Calculated properties

| Formula | System | Theory | avg. Bader charge (2 Hf sites, 2.9 Å from defect center) [e] | net Bader charge of one oxygen atom located 3.1 Å from the centre of the defect [e] | net Bader charge of one oxygen atom located 3.2 Å from the centre of the defect [e] | net Bader charge of one oxygen atom located 3.5 Å from the centre of the defect [e] | net Bader charge of one oxygen atom located 3.6 Å from the centre of the defect [e] | net Bader charge of one oxygen atom located 3.8 Å from the centre of the defect [e] |
|---|---|---|---|---|---|---|---|---|
| monoclinic HfO2 | substitutional carbon impurity at the oxygen site next to a substitutional silicon impurity at the hafnium site, defect charge -2, O site with CN = 4, host d(O–Hf) = 2.14–2.25 Å | r²SCAN | 2.54 | -1.29 | -1.31 | -1.36 | -1.30 | -1.36 |